DFT results

Within r²SCAN + T-matrix and Boltzmann transport, Br on O's site in wurtzite ZnO (P63mc) (charge +1, no free-carrier scattering, 1e20 defects/cm³) (remark: this method missed its lab check on dopants that give free carriers; the defect's scattering is probably a little low; the longest shear waves are probably too slow) is found to have a mean phonon scattering rate at 0.5 THz due solely to defect-induced IFC changes of 0.011 ns⁻¹ and a mean phonon scattering rate at 1 THz due solely to defect-induced IFC changes of 0.22 ns⁻¹. Within HSE06 on r²SCAN geometries, a Zn atom (bonded to 4 O and 1 H; to 4 O without the defect; 2.21 Å from the defect) at an O vacancy holding one H (charge +1; as H on metal; the missing O was bonded to 2 Ga and 1 Zn; nearest metals Ga at 1.8 Å, Ga at 1.9 Å, Zn at 2.6 Å, Zn at 2.9 Å and Ga at 3.3 Å) in amorphous oxide of Ga and Zn in the atomic ratio 1:1 (remark: such values missed their lab check; a learned potential made the glass) is found to have a ⁶⁷Zn NQCC (C_Q) of 17.7 MHz. the inward F diffusion step at the Ti$_{5}$Si$_{3}$(0001) surface terminated by Si and Ti (10.4 F/nm² adlayer (5/cell), weakest-bound atom, subsurface ≤ 2.15 Å deep → 2.15–4.3 Å deep, most stable site of each range, rest on the surface) was studied in RPBE on rescaled rev-vdW-DF2 geometries (remark: not checked against measurements), where its zero-point-exclusive overall barrier height equals 1.38 eV. the wet-etch step in which aqueous HF$_{2}$⁻ breaks the Si-N bond of the SiCN cluster model SiF$_{3}$-NHSi(CH$_{3}$)$_{3}$ (associative attack at 1 molar etchant, with 3 more water molecules included explicitly) was studied in r²SCAN-D4/SMD//B3LYP-D4 (remark: this method missed its lab check; the change with temperature is unreliable; ωB97M-V's Si-N barriers are far below those from measured etch rates), where its log₁₀(k$_{TST}$/s⁻¹) per bond (80 °C, [etchant] = 1 M) equals 7.6.